According to LAK on r2SCAN geometries, hexagonal ZnO (P63mc) with Y substituting for 2.78% of the Zn atoms (1.2×10²¹ cm⁻³) (periodic array of neutral dopants, at the undoped r2SCAN lattice, no spin-orbit coupling) (remark: the same calculation in HSE06 missed its lab check) has a Fermi level above the valence band edge of 2.670 eV, a rise of the absorption edge of 1.343 eV, an optical effective mass of the electrons of 0.470 m_e and a unscreened plasma energy of 1.86 eV.
According to RPBE//r2SCAN+rVV10, the reaction Hf(NEtMe)4 → C12H31HfN4* + H* (by C-H scission, on the surface's metal atoms; Hf(NEtMe)4 = tetrakis(ethylmethylamido)hafnium) on 0.50 ML O/W(110) in the (2×1) phase (3-fold hollow sites) (1.13 nm² cell) (remark: r2SCAN+rVV10 missed its lab check on barriers; crowded by its periodic images) has an activation barrier (from the adsorbed state) of 0.43 eV and a transition-state energy (relative to the separated reactants) of 1.95 eV.
At the r2SCAN+rVV10//rev-vdW-DF2 level, the reaction Me-amd* + O* → CH3NC(CH3)NCH2* + OH* on Ru(10-11) (Me-amd: N,N'-dimethylacetamidinate) (remark: the same calculation in rev-vdW-DF2 missed its lab check) shows an activation barrier from the separately adsorbed reactants of 1.52 eV.
At the hybrid DFT (HSE06) level, the O-site N dopant in low-density a-InGaZnO$_{4}$ (4.75 g/cc) (at an O site originally bonded to Ga at 1.83 Å, Zn at 2.00 Å, In at 2.06 Å, Fermi level at the conduction band minimum, against ½N2 and ½O2) (remark: a learned potential made the glass; not checked against measurements, and a related check on crystals missed; one site in one model) shows a formation energy (charge +1) of 5.81 eV and a formation energy (charge -1) of 3.88 eV.
According to transition-state theory on rev-vdW-DF2//r2SCAN+rVV10, the reaction BuSH → SBu* + H* (by S-H scission; BuSH = butanethiol) on Ge(100)-(2×1) with H-Ge-Ge-H surface dimers (one H per dimer atom) (1.28 nm² cell, gas at 10 Pa) (remark: this method missed its lab check on sticking probabilities) has a Arrhenius activation energy of the reaction from the adsorbed state (250 °C) of 1.14 eV, a log10 of the rate constant of the reaction from the adsorbed state in s⁻¹ (250 °C) of 1.3, a log10 of the reverse rate constant in s⁻¹ (250 °C) of 1.9 and a log10 of the forward rate per site in s⁻¹, ignoring the reverse reaction (250 °C) of -8.5.
At the r2SCAN-D4//ωB97X-D3(BJ) level, the gas-phase dissociative ionization e⁻ + Cr(acac)2 → Cr(acac) + acac⁺ (rearranged) + 2 e⁻ (acac: acetylacetonato) (remark: not checked against measurements) shows a thermochemical threshold energy at 0 K of 13.84 eV.
At the r2SCAN+rVV10//rev-vdW-DF2 level, the reaction CH2CCHCCH* → CHCCHCCH* + H* on Mo(110) (remark: the same calculation in rev-vdW-DF2 missed its lab check) shows an activation barrier from the adsorbed reactant of 0.22 eV and an energy of the transition state relative to the gas-phase reactant of -6.28 eV.
According to transition-state theory on optB88-vdW//r2SCAN+rVV10, tetrakis(tert-butoxo)hafnium adsorbed on a full inhibitor layer of pyridine (bound by pyridine → C5H4N* + ½ H2; 4.7 per nm²) on clean (111) surface of copper (1.48 nm² cell) (remark: not checked against measurements; with estimated vibrations) has a log10 of the rate constant of molecular desorption in s⁻¹ (150 °C) of 8.2, a log10 of the rate constant of molecular desorption in s⁻¹ (250 °C) of 10.7 and a log10 of the rate constant of molecular desorption in s⁻¹ (350 °C) of 12.3.
According to r2SCAN on r2SCAN+rVV10 geometries, a surface Si atom (bonded to O and 3 Si; 1.5 Å below the surface's top heavy atom; one of 4 alike) of Si(100)-(2×1), with one OH and one H on each dimer, and every OH on the same side of the row has a Bader charge of Si (ground state) of 0.89 e and a Bader charge of Si (with the core hole, counting its charge) of -0.27 e.
At the r2SCAN+rVV10 level, adsorbed CH$_{4}$ on amorphous SiO$_{2}$ at an OH coverage of 4.1 groups per nm² (coverage 0.69 per nm², intact) (remark: one small patch, and a learned potential made the glass; the surface is metastable, as it has a lower form) shows a net Bader charge on the adsorbate of 0.02 e and a vacuum level shift on adsorption of -0.02 eV.
At the rev-vdW-DF2 level, conversion of surface-bound cyclo[CCCH$_{2}$CHCCHCHCH$_{2}$] to cyclo[CCCH$_{2}$CHCCCHCH$_{2}$] by O adatoms, with OH* as co-product, on Rh(211) (remark: this method missed its lab check) shows an activation barrier from the separately adsorbed reactants of 1.22 eV.
According to DFT (LDA), Sc-doped polar orthorhombic (Pca2_1) Hf$_{0.5}$Zr$_{0.5}$O$_{2}$ with Sc on 6.25% of cation sites, compensating vacancies on 1.56% and uncompensated vacancies on 1.56% of the O sites (stress-free, one quasi-random Hf15Zr15Sc2O62 cell, single domain, axis 1 the long one and 3 along the polarization as counted from fluorite) (remark: not checked against measurements) has a piezoelectric constant d33 of -3.4 pm/V, a piezoelectric constant d31 of -0.5 pm/V, a piezoelectric constant d32 of -2.3 pm/V, a piezoelectric constant d15 of -1.5 pm/V, a piezoelectric constant d24 of 7.9 pm/V and a piezoelectric constant d33,f of a clamped film (along c) of -4.40 pm/V.
At the DFT (r2SCAN) level, B trapped at a vacancy of Cu in CuAl2 (I4/mcm) (B next to 2 Cu and 8 Al) (remark: not checked against measurements) shows a binding energy of interstitial B to the vacancy (positive if they attract, without zero-point energy) of 0.65 eV and a binding energy of interstitial B to the vacancy (positive if they attract, with zero-point energy) of 0.70 eV.
At the LC-ωPBE-D3(BJ)/SMD//B3LYP-D4 level, the aqueous cleavage of the Si-Ge bond of Si(GeH3)3-GeH3 (a cluster model of SiGe) by HF2⁻ (3 further explicit waters, etchant at 1 mol/L, associative path) (remark: this method missed its lab check; the change with temperature is unreliable; ωB97M-V's barriers for Ge and SiGe are far above those from measured etch rates) shows a log10 of the Eyring rate per bond in s⁻¹ (80 °C, 1 mol/L of etchant) of -7.0.
At the RPBE on rescaled r2SCAN geometries level, a free-standing 0.78 nm diameter [110] nanowire of Ag (Fm-3m) (8 atoms per repeat) (remark: not checked against measurements) shows an excess energy over the bulk crystal (0 K) of 0.373 eV/atom and an excess energy per nominal surface area (0 K) of 0.64 J/m².
According to DFT (r2SCAN), an O atom (bonded to 3 In and 1 Zn; 2.80 Å from the defect) at interstitial H (charge +1; as a hydroxyl; nearest metals In at 2.5 Å, In at 2.6 Å, In at 2.7 Å, In at 2.7 Å and In at 3.0 Å) in amorphous 5:1:3 indium-gallium-zinc oxide (remark: not checked against measurements; a learned potential made the glass; without the cell's charged background, about 0.2 eV higher per unit of positive charge; with the core hole its sign may differ) has an initial-state O 1s binding-energy shift (relative to its element's mean in the defect-free film) of -0.41 eV and an initial-state O 1s binding-energy shift (relative to the same atom without the defect) of -0.01 eV.